Calculated properties

Zr4S7Se, two-dimensional (2D) nanosheet by HSE06 -> calculated widest gap in the density of states around EF 1.830 eV, calculated occupied-unoccupied gap 1.830 eV